With HSE12, we obtain for S4Se6Sn4Zr (P3m1, #156) a calculated band gap of 1.43 eV.
With DFT (PBEsol), we obtain for KNaBeGeCl6 (R3) a volume of 27.4 Å³ per atom.
Calculations on AuBr4Tl (C2/m, #12) with hybrid DFT (HSE06) yield a calculated smallest direct gap of 1.671 eV.
Calculations on Mo8Nb2Ta (C2/m, #12) with DFT (r2SCAN) yield a formation energy of -0.11 eV per atom.
Calculations on PdSi2 (Pnnm, #58) with OFR2 yield a calculated band gap of 0.00 eV.
With hybrid DFT (HSE06), we obtain for MgSc2Fe (P4/mmm) a Poisson's ratio (Hill average) of 0.191, a longitudinal speed of sound in a polycrystal of 6.383 km/s, a transverse speed of sound in a polycrystal of 3.945 km/s and an elastic Debye temperature of 483.5 K.
Calculations on C16F8I2 (P2_1/c, #14) (under an applied pressure of 8 GPa) with HSE06+D3(BJ) yield a calculated band gap of 2.58 eV.
Calculations on As2Gd6P3Te (C2/m, #12) with DFT (PBEsol) yield a mean distance from the Gd site to its 6 nearest neighbours of 2.894 Å.
With B3PW91, we obtain for TiPt2S6 (R-3) (at 1.5 GPa) a calculated band gap of 1.87 eV.
Calculations on Al4CeGa2Ir (P4/mmm, #123) with PET-OMat-S (machine-learned potential) yield a lowest optical phonon at the zone centre (negative if imaginary) of 62.68 cm⁻¹.
Calculations on Au2S4SiZn (Pc, #7) with PET-MAD-S 1.6 (machine-learned potential) (remark: without LO-TO splitting) yield a highest zone-center phonon of 524 cm⁻¹.
Calculations on Cl6Fr2GaK (Fm-3m, #225) with DFT (PBEsol) yield a bulk modulus of 20 GPa.
Calculations on AuCu (Pm-3m) (+2.4% biaxial strain in the (001) plane, other dimensions held) with DFT (r2SCAN) yield a mean distance to the nearest neighbour of 2.705 Å, a shortest distance from Au to its first shell of neighbours of 2.705 Å and a longest distance from Au to its first shell of neighbours of 2.705 Å.
Calculations on Ti9O17 (P-1) (-1% biaxial strain in the (010) plane) with WC yield a density of states within about 0.4 eV of the Fermi level of 0.491 states/eV per atom.
With PET-OMAD-S (machine-learned potential), we obtain for MoZrW2C4 (P2/m) a bulk modulus of 312 GPa.
Calculations on Mn4O9P2 (Pnma, #62) with DFT (r2SCAN) yield a volume of 12.8 Å³ per atom.
With hybrid DFT (HSE06), we obtain for indium bismuthide (P4/nmm, #129) (-1.2% equibiaxial strain in (100)) (remark: doubtful) a density of states within about 0.2 eV of the Fermi level of 0.116 states/eV per atom.
With r2SCAN+rVV10, we obtain for SSnTe (R-3m, #166) (remark: doubtful: it includes the strain energy of another functional's geometry) a formation energy of -0.25 eV per atom.
With DFT (PBEsol), we obtain for CH3PbNO (Pnma, #62) an electron effective mass of 1.19 electron masses.
With DFT (PBEsol), we obtain for niobium diphosphide (C2/m, #12) a volume of 15.6 Å³ per atom.
With hybrid DFT (HSE06), we obtain for CaLaIn4 (F-43m) a density of states within about 0.2 eV of the Fermi level of 0.549 states/eV per atom.
With DFT (LDA), we obtain for Cs3O4F (I4/mmm) (at 4 GPa) a density of states within about 0.2 eV of the Fermi level of 1.212 states/eV per atom.
Calculations on W4Se5Te3 (Cm) (+1.2% uniaxial strain along [010]) with r2SCAN+D3(BJ) yield a hole mass (harmonic mean over directions) of 0.948 m_e, an energy relative to the unstrained cell of 1.570 meV/atom and a uniaxial stress, positive in tension of 1.900 GPa.
Calculations on O2Sb2Te (I4/mmm, #139) with DFT (PBEsol) yield an elastic constant C33 of 98.86 GPa, an elastic constant C44 of 22.20 GPa, a Poisson's ratio (Hill average) of 0.326, a longitudinal speed of sound in a polycrystal of 4.181 km/s, a transverse speed of sound in a polycrystal of 2.123 km/s and an elastic Debye temperature of 269.0 K.
With DFT (PBEsol), we obtain for CdMg (R-3m, #166) a density of 5.338 g/cm³, a mean distance to the nearest neighbour of 3.015 Å, a lattice constant a of 3.214 Å, a lattice constant c of 14.26 Å and a shortest distance from Cd to another atom of 3.015 Å.
With vdW-DF, we obtain for AsAuPdSbSr (P4/nmm, #129) (remark: doubtful: it includes the strain energy of another functional's geometry) a formation energy of -0.55 eV per atom.
Calculations on double perovskite La2NaO6Ta (+0.8% equibiaxial strain in (100)) with hybrid DFT (HSE06) yield a calculated smallest direct gap of 5.797 eV.
With vdW-DF-C09, we obtain for Au3Ni5 (I-4m2) (no spin) a calculated band gap of 0.00 eV.
Calculations on GeMn4Si3Sr2 (Amm2, #38) with DFT (r2SCAN) yield a magnetic moment of 0.90 μB per atom.
With DFT (PBEsol), we obtain for SrCaZrVO6 (F-43m) a calculated band gap of 0.00 eV.
With DFT (r2SCAN), we obtain for S3Se3TiZr2 (R3, #146) a hole mass (harmonic mean over directions) of 0.275 m_e.
Calculations on CaPtAs2 (Cmcm) (on the lattice of BaPtAs2) with DFT (PBEsol) yield a calculated band gap of 0.00 eV.